First-principles data

Crystal & Case & Theory & Remark & Result \\
\hline
β-Si$_{3}$N$_{4}$(0001) with 6.0 × 10¹⁴ cm⁻² OH and 6.0 × 10¹⁴ cm⁻² NH & reaction O-H* + Ru(C6H6)(chd) → O-Ru(C6H6)(chd·H)* (Ru(C6H6)(chd) = (benzene)(1,3-cyclohexadiene)ruthenium), 1.50 nm² periodic slab, gas held at 10 Pa & transition-state theory on ωB97M-V//r2SCAN+rVV10 & r2SCAN+rVV10 missed its lab check on sticking probabilities; a lower path may exist; the product can fall back, so it assumes a further step that takes 1 s; the saddle may be that of another motion; the slab has a lower form & base-10 logarithm of the per-site net rate in s⁻¹ at 150 °C, assuming no competing reactions -13.1; base-10 logarithm of the per-site net rate in s⁻¹ at 250 °C, assuming no competing reactions -13.5; base-10 logarithm of the per-site net rate in s⁻¹ at 350 °C, assuming no competing reactions -13.7; base-10 logarithm of the per-site net rate in s⁻¹ at 450 °C, assuming no competing reactions -13.9 \\
bare molybdenum(110) & reaction Si(NCO)4 → Si(NCO)3* + NCO* at a full inhibitor layer of butanethiol (bound by BuSH → C4H9S* + ½ H2; 5.9 per nm²), less one molecule per cell,, 1.54 nm² periodic slab, gas held at 10 Pa & transition-state theory on r2SCAN+rVV10 & not checked against measurements; from a constrained structure, not a true saddle; the inhibitors move aside, over an unknown barrier; the top may be a constrained point on the way into the layer; with estimated vibrations & activation energy for reaction out of the adsorbed state from the Arrhenius equation at 250 °C 1.25 eV; base-10 logarithm of the Arrhenius A factor for reaction from the adsorbed precursor state in s⁻¹ at 250 °C 12.1; log10 of the rate constant from the adsorbed state in s⁻¹ at 250 °C 0.0; log10 of the back-reaction rate constant in s⁻¹ at 250 °C -2.6; log10 of the forward rate per site in s⁻¹ at 250 °C, ignoring the reverse reaction -9.9 \\
amorphous Al$_{2}$O$_{3}$ with 7.2×10¹⁴ OH/cm² & reaction Ru(dmpd)2 → Ru(dmpd)* + dmpd* (Ru(dmpd)2 = bis(2,4-dimethylpentadienyl)ruthenium), 2.22 nm² of surface per supercell & HSE06-D3(BJ)//r2SCAN+rVV10 & not checked against measurements; one patch of a glass that a learned potential made; other bonds change too; the slab has a lower form & energy of the adsorbed products relative to the separated reactants, with surface annealing 0.94 eV \\
amorphous HfO$_{2}$ with 6.7×10¹⁴ OH/cm² & reaction [C5H7O2]* + MoCl5 → Cl* + [C5H7O2]MoCl4* at a full inhibitor layer of acetylacetone (enol) (bound by Hacac + OH* → C5H7O2* + H2O; 3.3 per nm²), 1.19 nm² of surface per supercell & rev-vdW-DF2//r2SCAN+rVV10 & not checked against measurements; an electron may have moved between the precursor and the surface; one patch of a glass that a learned potential made; the adsorbed precursor is ionized, so this holds only at about one per cell & E$_{a}$ from the adsorbed state 1.56 eV \\
pristine TiN(100) & reaction [C6H5N]H* + InCp → [C6H5N]In* + CpH (InCp = (cyclopentadienyl)indium) at a full inhibitor layer of aniline (bound by aniline → C6H6N* + ½ H2; 4.5 per nm²), less one molecule per cell,, 1.78 nm² of surface per supercell & optB88-vdW//r2SCAN+rVV10 & not checked against measurements & transition-state energy relative to the separated reactants 0.87 eV; reaction energy with the products still adsorbed, referenced to the separated reactants 0.03 eV; net reaction energy with reactants and products at infinite separation 0.78 eV \\
bare rhodium(111) & tricarbonyl(trimethylenemethane)ruthenium adsorbed on a full inhibitor layer of aniline (bound by aniline → C6H6N* + ½ H2; 3.0 per nm²), 0.99 nm² periodic slab, gas held at 10 Pa & transition-state theory on rev-vdW-DF2//r2SCAN+rVV10 & not checked against measurements; its electronic state is in doubt; r2SCAN+rVV10's magnetism here may be an artefact; with estimated vibrations & log10(equilibrium coverage) of the molecularly adsorbed species at 250 °C, as a fraction of sites and with reactions neglected -8.2 \\
amorphous Ta$_{2}$O$_{5}$ (4.7 OH/nm²) after O-H* + RuCp2 → O-Ru(C$_{5}$H$_{5}$)* + CpH & reaction Ru(C5H5)* + H2 → RuH(C5H5)* + H* (with that H on an atom that held the fragment), 1.27 nm² of surface per supercell & r2SCAN+rVV10 & one patch of a glass that a learned potential made; the slab has a lower form & H–O separation at the saddle point for the bond that forms 1.15 angstrom; Ru–H separation at the saddle point for the bond that forms 1.71 angstrom; transition-state distance of the cleaved H-H bond 1.18 angstrom; lower limit on the imaginary-mode wavenumber at the TS 811 cm⁻¹; ZPE(TS) − ZPE(separated reactants) 0.09 eV \\
bare ruthenium(0001) & reaction C6H9* + H2O → BuCCH + OH* at a full inhibitor layer of 1-hexyne (bound by BuCCH → C6H9* + ½ H2; 6.3 per nm²), 1.57 nm² periodic slab, gas held at 10 Pa & transition-state theory on optB88-vdW//r2SCAN+rVV10 & r2SCAN+rVV10 missed its lab check on layers' densities and losses; a higher saddle may lie on the way; a lower path may exist & activation energy for reaction out of the adsorbed state from the Arrhenius equation at 250 °C 1.25 eV; log10 of the rate constant from the adsorbed state in s⁻¹ at 250 °C -2.5; log10 of the fraction of impinging molecules that react at 250 °C -16.4 \\
(2×1)-O/W(110) with 1/2 ML of O at 3-fold sites & bis(cyclopentadienyl)ruthenium adsorbed, 1.13 nm² periodic slab, gas held at 10 Pa & transition-state theory on rev-vdW-DF2//r2SCAN+rVV10 & not checked against measurements & log10(equilibrium coverage) of the molecularly adsorbed species at 250 °C, as a fraction of sites and with reactions neglected -7.0 \\
bare tantalum(110) & reaction MoF6 → MoF4* + F* + F* (in which further bonds part too), 1.23 nm² of surface per supercell & RPBE//r2SCAN+rVV10 & r2SCAN+rVV10 missed its lab check on barriers; a higher saddle may lie on the way; a lower path may exist; from a constrained structure, not a true saddle; its electronic state is in doubt; other bonds change too; the adsorbed molecule has a nearly broken bond; the path was followed in a higher electronic state & E$_{a}$ from the adsorbed state 0.03 eV \\
pristine TiC(100) & reaction HfCp(NMe2)3 → Hf(NMe2)3* + C5H5* (HfCp(NMe2)3 = (cyclopentadienyl)tris(dimethylamido)hafnium), 1.21 nm² of surface per supercell & optB88-vdW//r2SCAN+rVV10 & r2SCAN+rVV10 missed its lab check on barriers; a higher saddle may lie on the way; a structure isn't fully relaxed; the saddle covers only part of the step & E$_{a}$ from the adsorbed state 1.04 eV; transition-state energy relative to the separated reactants -0.57 eV \\
bare cubic-phase TaN(100) with a distortion & reaction [C2H3O2]* + HfCl4 → Cl* + [C2H3O2]HfCl3* at a full inhibitor layer of acetic acid (bound by AcOH → C2H3O2* + ½ H2; 5.2 per nm²), 1.54 nm² periodic slab, gas held at 10 Pa & transition-state theory on r2SCAN+rVV10 & not checked against measurements; in the adsorbed product the ligand only bridges to the surface; its electronic state is in doubt; the ideal slab's distortion is peculiar to this cell; the product can fall back, so it assumes a further step that takes 1 s; with estimated vibrations & base-10 logarithm of the per-site net rate in s⁻¹ at 150 °C, assuming no competing reactions -8.1; base-10 logarithm of the per-site net rate in s⁻¹ at 250 °C, assuming no competing reactions -6.8; base-10 logarithm of the per-site net rate in s⁻¹ at 350 °C, assuming no competing reactions -6.7 \\
bare copper(111) & reaction [C4H9S]* + Si(NCO)4 → NCO* + [C4H9S]Si(NCO)3 at a full inhibitor layer of butanethiol (bound by BuSH → C4H9S* + ½ H2; 6.1 per nm²), less one molecule per cell,, 1.48 nm² of surface per supercell & r2SCAN+rVV10 & - & Bader partial charge on the reacting Cu atom in the transition-state structure 0.22 e; Bader partial charge on the reacting S atom in the transition-state structure -0.74 e; Bader partial charge on the reacting Si atom in the transition-state structure 3.12 e; Bader partial charge on the reacting N atom in the transition-state structure -1.43 e \\
amorphous SiO$_{2}$ with 4.1×10¹⁴ OH/cm² & reaction O-H* + SiH2I2 → O-SiH2I* + HI at a full inhibitor layer of (dimethylamino)trimethylsilane (bound by SiMe3(NMe2) + H* → SiC3H9* + C2H7N; 2.8 per nm²), 1.45 nm² periodic slab, gas held at 10 Pa & transition-state theory on r2SCAN+rVV10 & not checked against measurements; one patch of a glass that a learned potential made; the slab has a lower form; with estimated vibrations & base-10 logarithm of the per-site net rate in s⁻¹ at 250 °C, assuming no competing reactions -12.6; base-10 logarithm of the per-site net rate in s⁻¹ at 400 °C, assuming no competing reactions -10.0; base-10 logarithm of the per-site net rate in s⁻¹ at 550 °C, assuming no competing reactions -8.3 \\
amorphous WO$_{3}$ with 4.1 OH/nm² (model of the native oxide on W) & reaction O-H* + MoO2Cl2 → O-MoO2Cl* + HCl at a full inhibitor layer of butylphosphonic acid (bound by BuPO3H2 + OH* → PC4H10O3* + H2O; 1.4 per nm²), less one molecule per cell,, 1.46 nm² of surface per supercell & rev-vdW-DF2//r2SCAN+rVV10 & not checked against measurements; one patch of a glass that a learned potential made & reaction energy with the products still adsorbed, referenced to the separated reactants -0.28 eV; net reaction energy with reactants and products at infinite separation -0.12 eV \\
amorphous MoO3 with 4.1 OH per nm² (a model of molybdenum's native oxide), carrying the product of O-H* + MoO2(acac)2 → O-MoO2(acac)* + Hacac & H2 adsorbed, 1.46 nm² of surface per supercell & transition-state theory on r2SCAN+rVV10 & not checked against measurements; one patch of a glass that a learned potential made; the precursor's own reaction is doubtful & log10 A (s⁻¹), molecular desorption, 250 °C 12.3; log10 of the molecular desorption rate constant in s⁻¹ at 150 °C 12.3; log10 of the molecular desorption rate constant in s⁻¹ at 250 °C 12.3; log10 of the molecular desorption rate constant in s⁻¹ at 350 °C 12.3; log10 of the molecular desorption rate constant in s⁻¹ at 450 °C 12.3 \\
amorphous TiO2 with 4.1 OH per nm², carrying the product of O-H* + MoCp2H2 → O-MoH(C5H5)2* + H2 & reaction MoH(C5H5)2* + H2 → MoH2(C5H5)2* + H* (with that H on an atom that held the fragment, and then MoC10H12 leaves to the gas), 1.46 nm² cell, gas at 10 Pa & transition-state theory on r2SCAN+rVV10 & not checked against measurements; an approximate top, which may be no true saddle; an upper limit; one patch of a glass that a learned potential made; with estimated vibrations & base-10 logarithm of the per-site net rate in s⁻¹ at 150 °C, assuming no competing reactions -4.5; base-10 logarithm of the per-site net rate in s⁻¹ at 250 °C, assuming no competing reactions -2.9; base-10 logarithm of the per-site net rate in s⁻¹ at 350 °C, assuming no competing reactions -1.8; base-10 logarithm of the per-site net rate in s⁻¹ at 450 °C, assuming no competing reactions -1.0 \\
Si(100)-(2×1), with one H on each dimer atom, carrying the product of Mo(PhEt)2 → Mo(PhEt)* + PhEt (with further changes of bonds) & H2 adsorbed, 1.18 nm² of surface per supercell & r2SCAN+rVV10 & the precursor's own reaction is doubtful & interatomic distance of the closest molecule–surface hydrogen–hydrogen pair 2.35 angstrom \\
wurtzite CoO(0001) with 5.7 bridging OH per nm² (a model of native cobalt oxide) & reaction Ru(EtCp)2 → C14H17Ru* + H* (by C-H scission, and then H2O leaves to the gas; Ru(EtCp)2 = bis(ethylcyclopentadienyl)ruthenium) at a full inhibitor layer of (dimethylamino)trimethylsilane (bound by SiMe3(NMe2) + H* → SiC3H9* + C2H7N; 2.8 per nm²), 1.40 nm² of surface per supercell & r2SCAN+rVV10 & not checked against measurements & reaction energy with the products still adsorbed, referenced to the separated reactants 1.32 eV; net reaction energy with reactants and products at infinite separation 2.23 eV \\